Calculated properties

crystal & space group & functional & energy of formation [eV/atom] & experiment \\
\hline
BaZrNbSe$_{5}$ & P$\bar{1}$ & r²SCAN & -1.56 & - \\
HfWO4 & P-1 & r²SCAN & -2.84 & - \\
trigonal MgInAlSiS6 & P31, trigonal & r²SCAN & -1.05 & - \\
germanium selenide & R$\bar{3}$m & r2SCAN+rVV10 & -0.24 & GeSe (Pnma): formation enthalpy -50.3 kJ/mol (298.15 K, fluorine combustion calorimetry) \\
MgFe2O4 & R-3m & r²SCAN & -1.98 & MgFe2O4 (magnesioferrite, cubic, Fd-3m): formation enthalpy -1430 kJ/mol, or -2.1169 eV/atom (298 K) \\
GeWO$_{5}$ & P$\bar{1}$ & r2SCAN+rVV10 & -2.10 & - \\
Sr$_{4}$Mg$_{3}$ & I4/mmm & r²SCAN & -0.01 & - \\
TiW$_{2}$O$_{7}$ & I$\bar{4}$m2 & HSE06+D3 & -2.24 & - \\
Pt2SnVSe6 & P3m1 & r2SCAN+rVV10 & -0.50 & - \\
LaVS$_{4}$ & P2$_{1}$/c & r2SCAN+rVV10 & -1.51 & - \\
Zr$_{2}$TiN$_{4}$ & I$\bar{4}$2d & r²SCAN & -1.62 & - \\
TiNb$_{2}$Al & Fm$\bar{3}$m & r²SCAN & -0.04 & - \\